Formula, System, Method, Remark, a_iso(⁶⁷Zn) [MHz], ⁶⁷Zn anisotropic hyperfine constant b (A∥ = a + 2b) [MHz]
B4 OZn, "Sn-for-Zn substitution adjacent to a Zn monovacancy, charge +2, spin 1, about Cs symmetry, nucleus: Zn with 4 O at 1.94 to 2.02 Å, 2.02 Å from the atom with the most spin, mean of 2 alike", DD-PBE0 on HSE06 geometries, the isotropic part lacks core polarization, -8.69, 1.08